WIr, (110) film, about 8 Å thick ({100} on the underlying cubic axes), with Co for the outermost Ir by mBEEF → density of states N(E) averaged over approximately EF ± 0.2 eV 0.743 states/eV per atom, spin polarisation near the Fermi level -18.73 %, largest local magnetic moment (spin contribution) 1.615 μB
In2PAs (P-6m2), (11-20) surface, 7.7 Å film by DFT-PBEsol → E_vac − EF 5.4 eV
calcium squarate (CaC₄O₄) (No. 141), (110) slab, film thickness 4.9 Å by hybrid DFT (HSE06) → electron affinity χ 2.6 eV
MgZrSb (No. 129) by hybrid DFT (HSE06) → density of states N(E) averaged over approximately EF ± 0.2 eV 0.215 states/eV per atom
PtNb₂S₆, neutral Nb vacancy in a sheet, supercell size: 27 atoms by DFT (r2SCAN) → E_vac − EF 5.2 eV
Sr3TiFe2O9 (P-3m1), Ru substituting for Fe, 1 in 6 by hybrid DFT (HSE06) → net magnetic moment of the simulation cell (spin only) 24 μB, largest local magnetic moment (spin contribution) 4.035 μB
Ag₂In₂SeTe₃ (No. 5) by DFT (r2SCAN) → a-axis length 14.06 Å, b-axis lattice constant 6.447 Å, length of lattice vector c 6.408 Å, β (conventional cell) 116.5 deg
TaSe₂H (No. 160), nanosheet, number of layers: 3 by mBEEF (remark: doubtful) → electron affinity χ 3.9 eV
CaSO (No. 44) by GAM (remark: doubtful: the cell and its end members may not have kept one structure) → alloy formation enthalpy from the Immm parent compounds CaO₂ and CaS₂ -84.37 meV atom⁻¹
ZrPdAg (No. 107) by rev-vdW-DF2 (remark: doubtful: it includes the strain energy of another functional's geometry) → ΔHf -0.5 eV per atom
Sr₂Au₆AgZn (No. 12), neutral Au vacancy (site 1 of 2), 30 atoms per supercell, pure elements as reference by BLYP (remark: doubtful: it includes the strain energy of another functional's geometry) → formation energy 0.1 eV
La₂Pd₃Si₃ (No. 59), Pd-site Ag (site 1 of 3), sublattice concentration 1/12 by DFT (r2SCAN) → substitution energy 1.3 eV
Be₄SeTe₃ (No. 115), Se-site As, sublattice concentration 1/8 by DFT (r2SCAN) → a-axis length 3.917 Å, length of lattice vector c 11.05 Å, mean dopant-site bond length (CN = 4) 2.248 Å, relative change in mean atomic volume -0.158 %
Ti₂ZnSn (No. 139), Ti-site Ta, sublattice concentration 1/18 by r²SCAN+D3(BJ)-ATM+SOC → density of states N(E) averaged over approximately EF ± 0.4 eV 0.674 states/eV per atom
Pt₅Pd₄(001) surface (No. 71), film thickness 5.8 Å by DFT (r2SCAN) → specific surface energy 2.0 J/m²
Mg₈Pd₂Sn₃(100) surface (No. 65), film thickness 4.3 Å by DFT (r2SCAN) → specific surface energy 0.6 J/m²